Computed values

formula & space group & system & method & remark & result \\
\hline
C$_3$Hf$_2$Ti & P$\bar{3}$m1, No. 164 & - & DFT-PBEsol & - & volume 11.5 Å^3/atom \\
tantalum disulfide & - & 2D slab & DFT (LDA) & - & density of electronic states g(E) within roughly 0.4 eV on either side of the Fermi level 0.461 states/eV per atom \\
HfN$_6$Ti$_4$Zr & P$\bar{1}$, No. 2 & neutral v$_\text{Ti}$ (site 1 of 2), 24 atoms per supercell & r²SCAN+D3(BJ)-ATM & - & density of electronic states g(E) within roughly 0.4 eV on either side of the Fermi level 0.335 states/eV per atom \\
D011 nickel trialuminide & - & (010) slab, 7.3 Å slab & DFT-r2SCAN & - & density of electronic states g(E) within roughly 0.2 eV on either side of the Fermi level 0.439 states/eV per atom \\
STe$_2$ & C2, No. 5 & P$_\text{Te}$, 1 in every 16 substituted & PBE+D3(BJ) & doubtful: it includes the strain energy of another functional's geometry & substitutional energy 0.44 eV \\
MnP-type nickel monosilicide & Pnma, No. 62 & Sn$_\text{Si}$, 1 in every 16 substituted & RPBE & doubtful: it includes the strain energy of another functional's geometry & substitutional energy 1.47 eV \\
B2 CuPd & - & - & DFT-PBEsol & doubtful & density of electronic states g(E) within roughly 0.4 eV on either side of the Fermi level 0.656 states/eV per atom \\
Li3As & Pm-3m & (111) surface, 6.8 Å film & DFT-PBE & doubtful: it includes the strain energy of another functional's geometry & E$_{surf}$ 0.44 J m⁻² \\
ordered PbS$_{0.8}$Se$_{0.2}$ & C2/m, No. 12 & - & DFT-PBE & doubtful & direction-averaged hole mass m$_h$ (harmonic mean) 0.136 m_e \\
Pt$_3$Si$_4$Ti & Pm, No. 6 & Ga$_\text{Si}$ (site 1 of 4), 1 in every 16 substituted & SevenNet-l3i5 (machine-learned potential) & - & substitutional energy -0.11 eV \\
Al$_3$AsN$_2$ & P3m1, No. 156 & (11$\bar{2}$0) slab, 9.8 Å slab & vdW-DF-cx & - & work function 3.98 eV \\
S$_4$Se$_2$Zr$_3$ & - & 2D slab & DFT-PBEsol & - & average nearest-neighbor distance 2.575 angstrom; thickness between the outermost atoms 3.242 angstrom; a-axis lattice constant 6.354 angstrom; b 11.00 angstrom; mean Se–neighbor distance (3 nearest neighbors) 2.682 angstrom; mean S–neighbor distance (3 nearest neighbors) 2.547 angstrom \\